Computed values

| formula | system | theory | remark | result |
|---|---|---|---|---|
| β-Ga<sub>2</sub>O<sub>3</sub>–β-(Al<sub>0.625</sub>Ga<sub>0.375</sub>)<sub>2</sub>O<sub>3</sub> heterointerface on a (010) β-Al<sub>0.25</sub>Ga<sub>1.75</sub>O<sub>3</sub> substrate | - | a dielectric-dependent hybrid+SOC | - | electron barrier from the first layer into the second 1.297 eV; theoretical first layer's gap 5.107 eV; theoretical second layer's gap 6.448 eV |
| S in place of Ge or Si at the interface of Ge on Si(110) | 1.59×10¹⁴ per cm² | r²SCAN | - | segregation energy (from the interior of Si) -0.19 eV; segregation energy (from the interior of Ge) -0.01 eV; partition energy (inside Ge less inside Si) -0.18 eV |
| P63mc ZnO(0001)A on P-3m1 AgScSe2(10-10) | - | r²SCAN+rVV10 with HSE06 band edges | - | valence offset (film less substrate) -1.91 eV; conduction offset (film less substrate) -0.74 eV |
| Mo<sub>5</sub>Si<sub>3</sub> (100)/KNdTe<sub>2</sub> (10-14) interface | - | r²SCAN+rVV10 | - | shortest distance across 2.75 Å; interface dipole 1.11 eV |
| F-43m SiC(110) on F-43m BAs(110) | - | r²SCAN+rVV10 | - | work of separation 2.41 J/m²; shortest distance across 1.55 Å; interface dipole 0.01 eV |
| diamond-type C (110)–Os (0001) interface | - | r²SCAN+rVV10 | - | spacing 1.93 Å |
| Ta<sub>3</sub>N<sub>5</sub> (001)/ZrSe<sub>2</sub> (0001) interface | - | r²SCAN+rVV10 | - | work of separation 0.48 J/m²; shortest distance across 2.93 Å; interface dipole -0.08 eV |
| Si (110) with a ScSi overlayer, with segregated Sb | - | r²SCAN | - | interface energy 1.03 J/m² |
| I-42d CuGaSe2(103) on I-42d CuInS2(103), fit 3 | - | r²SCAN+rVV10 | not checked against measurements | valence offset (film less substrate) 0.15 eV; conduction offset (film less substrate) 0.37 eV |
| ThGe (100)/MgWO<sub>4</sub> (010) interface | - | r²SCAN+rVV10 | - | shortest distance across 2.51 Å; interface dipole 0.38 eV |
| AlAs (001) with an Ir overlayer | - | r²SCAN with HSE06 band edges | this method failed a lab check: a barrier's change between two contacts on one III–V crystal; this method failed a lab check: a barrier's change between two nitrides or other such compounds on Si or Ge | electron barrier 0.94 eV; hole barrier 1.05 eV |
| Si (110)/ZnSiAs<sub>2</sub> (110) | - | r²SCAN+rVV10 | not checked against measurements | valence offset (film less substrate) 0.07 eV; conduction offset (film less substrate) -0.52 eV |
| MgO (100) contacted by ZrTe (10-10) | - | r²SCAN+rVV10 with HSE06 band edges | this method failed a lab check: a barrier's change between two metals on one substrate | electron barrier 4.62 eV; hole barrier 2.07 eV |
| Pt in place of Au at the interface of Au(001) on GaAs(001) | 1.56×10¹⁴ per cm² | HSE | an idealized interface; the same calculation in r2SCAN failed its lab check on Si and Ge | energy relative to the main interface site (in place of Au, in the first atomic layer of Au) 0.00 eV; energy relative to the main interface site (in place of Au, in the interior of Au) 0.41 eV |
| Ge_(Ga,In) at the TiN(001)/In<sub>0.5</sub>Ga<sub>0.5</sub>As(001) interface | 1.44×10¹⁴/cm² | r²SCAN | the Fermi level reaches a band edge; an idealized interface; this method failed its lab check on Si and Ge | shift of the electron barrier (doped less clean) -0.13 eV |
| amorphous P0.8Dy0.2O1.67N0.42 on GaN | - | r²SCAN with hybrid band edges | a learned potential made the glass; 4f levels left out | hole barrier 0.778 eV |
| YAs on GaN(000-1) | - | r²SCAN | - | interface energy 1.53 J/m² |
| amorphous Mg1O0.86N0.1 on GaAs | - | r²SCAN | a learned potential made the glass; this method failed its lab check | insulator density 2.930 g/cm³; insulator's optical permittivity 3.139 |
| c-BN (001) with a ZrNi<sub>2</sub>Si<sub>2</sub> overlayer | - | r²SCAN with HSE06 band edges | this method failed its lab check | electron barrier 2.81 eV; hole barrier 2.98 eV |
| Fd-3m TiW(100) [bcc (100)] on P42/mmc PtS(101) | - | r²SCAN+rVV10 with HSE06 band edges | this method failed a lab check: a barrier's change between two metals on one substrate | electron barrier 0.97 eV; hole barrier 0.59 eV |
| AlF<sub>3</sub> (11−20)–Ir (111) interface | - | r²SCAN+rVV10 | - | spacing 2.79 Å |
| SnO (001)/Ga<sub>2</sub>AsP (100) [zincblende (110)] | - | r²SCAN+rVV10 with HSE06 band edges | - | valence offset (film less substrate) 0.17 eV; conduction offset (film less substrate) -1.35 eV |
| Si (110) with a PdSi overlayer, with segregated Te | - | r²SCAN with HSE06 band edges | this method failed its lab check | electron barrier 0.34 eV; hole barrier 0.77 eV |
| GaAs/GaAs0.6875P0.3125 on GaAs(001) | - | HSE06+SOC | - | electron barrier from the first layer into the second 0.163 eV; hole barrier from the first layer into the second 0.083 eV; theoretical first layer's gap 1.304 eV; theoretical second layer's gap 1.550 eV |
| In<sub>0.1875</sub>Al<sub>0.125</sub>Ga<sub>0.6875</sub>N–AlN heterointerface on a (0001) GaN substrate | - | HSE06+SOC | - | electron barrier from the first layer into the second 1.727 eV; theoretical first layer's gap 2.760 eV; theoretical second layer's gap 5.080 eV |
| 4H-SiC (0001) with a Sc<sub>2</sub>Pt overlayer | - | r²SCAN | - | interface energy 1.13 J/m² |
| R-3m SrCN2(01-12) on Pnnm PtO2(100) | - | r²SCAN+rVV10 with HSE06 band edges | - | valence offset (film less substrate) -0.27 eV; conduction offset (film less substrate) 2.03 eV |
| Fd-3m MgAl2O4(100) on Fm-3m Ni(100) | - | r²SCAN+rVV10 | this method missed its lab check | static permittivity of the film's bulk crystal along the normal 7.88; electronic permittivity of the film's bulk crystal along the normal 2.94 |
| CaO (100) contacted by TaSi<sub>2</sub> (0001) | - | r²SCAN+rVV10 with HSE06 band edges | this method failed a lab check: a barrier's change between two metals on one substrate | electron barrier 1.43 eV; hole barrier 3.88 eV |
| Fm-3m NiSi2(111) on Fm-3m ScN(100) | - | r²SCAN+rVV10 with HSE06 band edges | this method failed a lab check: a barrier's change between two metals on one substrate | electron barrier -0.16 eV; hole barrier 1.08 eV |
| CaTiO<sub>3</sub>–PbTi<sub>0.5</sub>Ge<sub>0.5</sub>O<sub>3</sub> heterointerface on a (001) PbTi<sub>0.5</sub>Ge<sub>0.5</sub>O<sub>3</sub> substrate | - | a dielectric-dependent hybrid+SOC | this method failed a lab check: barrier for electrons | electron barrier from the first layer into the second 0.383 eV |
| YNi<sub>2</sub> (110)/ZnTe (110) interface | - | r²SCAN+rVV10 | - | shortest distance across 2.29 Å; interface dipole -0.22 eV |